Calculated properties

* Zr4LiCu in Cmmm: HSE06 (remark: without LO-TO splitting) maximum zone-center phonon frequency (no LO-TO splitting) 414 cm⁻¹
* Ba3CaS4 in Cmmm: DD-RSH-CAM+SOC theoretical minimum direct band gap 3.764 eV
* AuCuHgSiS4 in I-4: HSE06 cell volume per atom 20.7 Å³/atom
* Mg2Hg2ZnSe5 in #160: HLE17 me* 0.12 m_0
* Ni3Sb in #194: r²SCAN ΔEf -0.08 eV/atom [experiment: Ni3Sb (δ, Pmmn): formation enthalpy = -75.3 kJ/mol]
* Ti3Sn in #221, biaxially strained by +0.8% in the (001) plane: r2SCAN+SOC cell volume per atom 18.0 Å³/atom
* TiSiC2 in #115, pressure: 3 GPa: mBJ theoretical minimum direct band gap 1.091 eV
* manganese selenide (MnSe) in #36: PBEsol+U maximum site-projected spin moment 4.432 Bohr magnetons
* NaCaCdP in #216: PET-OMAD-S (machine-learned potential) (remark: without LO-TO splitting) maximum zone-center phonon frequency (no LO-TO splitting) 191 cm⁻¹
* Ba2STe in #166: GGA-PBEsol G_VRH 21.30 GPa, VRH Young's modulus 53.90 GPa, C11 64.43 GPa, C12 21.78 GPa, C13 28.67 GPa
* VRuGa in #107: LDA density of states N(E) averaged over approximately EF ± 0.2 eV 0.507 states/eV per atom, average vF 3.285 10⁵ m/s
* Ga2NP in #8: LDA density of states N(E) averaged over approximately EF ± 0.4 eV 0.075 states/eV per atom
* In2ScAlO6 in #148: HSE06 theoretical energy gap 3.98 eV
* WO3 in Pbcn: r2SCAN+rVV10+SOC theoretical energy gap 1.89 eV [experiment: WO3 (phase not stated): band gap = 2.7 eV (indirect, approximate)]
* TiPb in #63: r²SCAN (remark: without LO-TO splitting) maximum zone-center phonon frequency (no LO-TO splitting) 249 cm⁻¹
* MgHgGe2As3P in #1: GGA-PBEsol G_VRH 28.00 GPa, VRH Young's modulus 72.90 GPa, polycrystalline Poisson's ratio ν (Hill average) 0.302, isotropic aggregate VP 4.272 km s⁻¹, polycrystalline transverse sound velocity 2.276 km s⁻¹